Computed values

Formula  System  Functional  Remark  Result
Ge in place of one Rh atom 0.5 Å below the Si-terminated MnP-type RhSi(011) surface  axes b < a < c, Ge relaxes off the site  rev-vdW-DF2  metastable, as the impurity lies lower away from the site  perpendicular height of germanium measured from the outermost atoms of the clean surface 0.56 angstrom; Ge off-centering distance 1.24 angstrom; distance between Ge and the closest Rh atom 2.51 angstrom; distance between Ge and the closest Si atom 2.56 angstrom; net Bader charge of Ge 0.22 e; maximum displacement of the host atoms 0.28 angstrom
Ge_Ir in IrAl(110) (Al/Ir-terminated, site depth 2.3 Å)  -  rev-vdW-DF2  -  perpendicular height of germanium measured from the outermost atoms of the clean surface -1.83 angstrom; Ge off-centering distance 0.51 angstrom; distance between Ge and the closest Ir atom 2.59 angstrom; distance between Ge and the closest Al atom 2.70 angstrom; net Bader charge of Ge -0.20 e; maximum displacement of the host atoms 0.40 angstrom
Ge_W in the outermost atomic layer of W(100)  -  rev-vdW-DF2  -  perpendicular height of germanium measured from the outermost atoms of the clean surface 0.09 angstrom; Ge off-centering distance 0.23 angstrom; distance between Ge and the closest W atom 2.73 angstrom; net Bader charge of Ge -0.35 e; maximum displacement of the host atoms 0.28 angstrom
Ge in place of one Ni atom 4.0 Å below the ferromagnetic Ni(111) surface  -  rev-vdW-DF2  -  perpendicular height of germanium measured from the outermost atoms of the clean surface -3.99 angstrom; Ge off-centering distance 0.02 angstrom; distance between Ge and the closest Ni atom 2.48 angstrom; net Bader charge of Ge 0.26 e; change in the slab's magnetic moment -2.5 μB; maximum displacement of the host atoms 0.05 angstrom
single Ge_Mo defect on a site 4.0 Å under the stepped (321) surface of Mo  -  rev-vdW-DF2  -  perpendicular height of germanium measured from the outermost atoms of the clean surface -4.04 angstrom; Ge off-centering distance 0.04 angstrom; distance between Ge and the closest Mo atom 2.73 angstrom; net Bader charge of Ge -0.44 e; maximum displacement of the host atoms 0.05 angstrom
Ge substituting for one Si atom at a depth of 4.5 Å in Si-terminated CoSi2(111)  -  rev-vdW-DF2  -  perpendicular height of germanium measured from the outermost atoms of the clean surface -4.52 angstrom; Ge off-centering distance 0.02 angstrom; distance between Ge and the closest Co atom 2.34 angstrom; distance between Ge and the closest Si atom 2.71 angstrom; net Bader charge of Ge 0.21 e; maximum displacement of the host atoms 0.04 angstrom
Ge in place of one Si atom in the top plane of the Si-terminated tetragonal WSi2(112) surface  -  rev-vdW-DF2  -  perpendicular height of germanium measured from the outermost atoms of the clean surface 0.32 angstrom; Ge off-centering distance 0.33 angstrom; distance between Ge and the closest Si atom 2.69 angstrom; distance between Ge and the closest W atom 2.70 angstrom; net Bader charge of Ge 0.05 e; maximum displacement of the host atoms 0.11 angstrom
Ge in place of one Ru atom 4.4 Å below the Ru(10-11) surface  -  rev-vdW-DF2  -  perpendicular height of germanium measured from the outermost atoms of the clean surface -4.37 angstrom; Ge off-centering distance 0.01 angstrom; distance between Ge and the closest Ru atom 2.66 angstrom; net Bader charge of Ge 0.24 e; maximum displacement of the host atoms 0.05 angstrom